DFT results

compound  space group  case  theory  remark  result  observed
HfZr2Si3O12  P2  -  DFT-PBEsol  -  computed energy gap 4.79 eV  -
monoclinic ordered W₀.₅Mo₀.₅O₃  Pm  -  vdW-DF-C09  doubtful  m_e* 0.72 m_e  -
(110) chalcopyrite CdGeAs₂ surface  -  12.6 Å thick film  DFT (r2SCAN)  -  ionization potential 5.21 eV  -
Ge5Si  P3m1  -  DFT-PBEsol  -  unit-cell edge length a 3.984 Å; lattice parameter c 9.718 Å  -
hexagonal CdZn₅  P-6m2  neutral V_Zn defect (site 2 of 3), 24-atom host supercell  DFT (LDA)  -  density of electronic states g(E) within roughly 0.4 eV on either side of the Fermi level 0.263 states/eV per atom  -
Al3In  I4/mmm  (100) surface, 6.3 Å film  DFT-PBEsol  -  surface energy σ 0.78 J m⁻²  -
SrCdAlSi2  P3m1  (11-20) surface, 8.6 Å film  DFT-PBE  -  average nearest-neighbor distance ⟨d_NN⟩ 2.673 Å; distance between the top and bottom atomic planes of the slab 7.057 Å; shortest interatomic distance d_min 2.498 Å  -
brucite H₂MgO₂  P-3m1  -  PBE+D3(BJ)  -  mean high-frequency relative permittivity 2.642; static refractive index n(0) averaged over directions 1.625; birefringence (n_e − n_o) -0.006  electronic permittivity = 2.5 (brucite, single crystal, along c, square of measured refractive index), refractive index = 1.566 (brucite, at 589 nm), size of the birefringence = 0.021 (brucite, optically positive)
rhombohedral ordered Mg₀.₆Zn₀.₄O  R-3m  -  DFT-PBE  -  computed largest gap near E_F 2.663 eV; computed energy gap between occupied and unoccupied states 2.663 eV  -
(110) β-cristobalite SiO₂ surface  I-42d  5.3 Å thick film  non-SCC DFTB (tight binding)  -  surface energy σ 1.25 J m⁻²  SiO2 (phase not stated): mean surface energy = 0.307 J/m² (silica)
TiCrTa2O8  Imm2  -  DFT-PBEsol  -  total magnetic moment per atom 0.29 Bohr magnetons per atom  -
(11-20) rhombohedral ordered Sc₀.₇₅Al₀.₂₅N surface  R-3m  7.8 Å thick film  SCAN  -  conduction band minimum below the vacuum level 2.92 eV  -
trigonal Sc₂Ge₂S₅  P-3m1  nanosheet, 2-layer stack  hybrid DFT (HSE06)  -  computed E_g^dir 1.418 eV  -
orthorhombic Ti₂TaVSi₄  Pmm2  Zr_V defect, 1 out of 4  DFT (r2SCAN)  -  substitution energy -0.25 eV  -
(10-10) rhombohedral HfTaC₂ surface  R-3m  4.6 Å thick film  DFT-PBEsol  -  average nearest-neighbor distance ⟨d_NN⟩ 2.082 Å; distance between the top and bottom atomic planes of the slab 3.512 Å; shortest interatomic distance d_min 1.993 Å  -
orthorhombic ordered Cd₀.₅Hg₀.₅Se  Pmn2₁  -  DFT (r2SCAN)  -  unit-cell edge length a 4.365 Å; b 8.715 Å; lattice parameter c 6.159 Å  -
gamma-CuI  F-43m  (110) surface, 4.2 Å film  DFT-PBEsol  -  ionization potential 4.60 eV  CuI (F-43m): ionisation energy = 6 eV (photoemission threshold)
tetragonal ordered Cd₀.₅Hg₀.₅S  P-4m2  Ga_Cd defect, 1 out of 8  DFT (LDA)  -  computed energy gap between occupied and unoccupied states 0.000 eV  -
monoclinic ordered BeBr₁.₅Cl₀.₅  Cm  -  PET-OMAD-S+D3(BJ) (machine-learned potential)  -  atomic volume 23.6 Å3/atom  -
monoclinic BaLaBiCl₈  C2  -  DFT-PBEsol  -  atomic volume 25.7 Å3/atom  -
(111) vacancy-ordered double perovskite Cs₂SnBr₆ surface  Fm-3m  18.7 Å thick film  HSE06@PBE  -  ionization potential 7.07 eV  -
(11-20) rhombohedral ordered MgS₀.₂₅Se₀.₇₅ surface  R3m  6.2 Å thick film  DFT (LDA)  -  conduction band minimum below the vacuum level 3.52 eV  -
hexagonal WMo₂C₃  P-6m2  neutral Hᵢ defect, 24-atom host supercell  optB88-vdW  -  density of electronic states g(E) within roughly 0.4 eV on either side of the Fermi level 0.174 states/eV per atom  -
(11-20) rhombohedral ordered In₀.₅Al₀.₅Sb surface  R3m  6.7 Å thick film  MS2  -  conduction band minimum below the vacuum level 4.75 eV  -
hexagonal TiWSe₄  P-6m2  -  PBE+D3(BJ)  -  atomic volume 20.4 Å3/atom  -
trigonal TiSn₂S₄Se₂  P3m1  Al_Sn defect (next to 3 S and 3 Se), doped with 25% aluminum  r2SCAN+D3(BJ)  -  unit-cell edge length a 3.582 Å; lattice parameter c 17.82 Å; doped-site bond distance d_avg, averaged over the 6 nearest neighbours 2.515 Å; change in average atomic volume -3.335 %  -
monoclinic CsVAs₂Te₇  C2  -  PET-OMat-S (machine-learned potential)  -  atomic volume 42.3 Å3/atom  -
CuAu-ordered InAlAs2  P-4m2  Ge substituting for Al, under +3% of biaxial strain in the (001) plane, 1 in 8  DFT (LDA)  -  computed energy gap between occupied and unoccupied states 0.000 eV  -
NaLiNb4O10  C2/m  -  DFT-PBEsol  -  formation enthalpy -2.53 eV/atom  -
(110) zincblende Si₀.₅Ge₀.₅ surface  -  7.8 Å slab, dangling bonds saturated with H  HSE06@PBE  -  computed E_g^dir 1.849 eV  -
(001) monoclinic YNbO₄ surface  P2/c  10.6 Å thick film  HSE06@PBE  -  ionization potential 8.42 eV  -
(001) tetragonal CoCu₂ surface  I4/mmm  16.5 Å thick film  MEAM (force field)  -  surface energy σ 1.39 J m⁻²  -